Calculations on Li2Ga2Se3Te [C2, no. 5] with PBEsol yield a volume of 24.4 Å³ per atom.

Calculations on ScAgSe2 [P3m1, no. 156] (in the unit cell of ScAgS2) with rSCAN yield a calculated smallest direct gap of 1.646 eV.